{"formula": "V_O + H near the interface of a-ZrO₂ on a-Al₂O₃", "case": "1.8 Å into the a-ZrO₂ from interface 1", "xc": "DFT-HSE06", "remark": "one site in one model; a lower structure may be missing; the passivant doesn't stay bonded at the defect; its depth differs with its charge; not checked against measurements", "E_b (positive if bound) vs. interstitial H 5.8 Å into amorphous ZrO₂, E_F at the valence band maximum of amorphous ZrO₂ [eV]": -1.20, "energy to release H to an interstitial site 5.8 Å into amorphous ZrO₂, Fermi level at mid-gap of amorphous ZrO₂ [eV]": -1.20}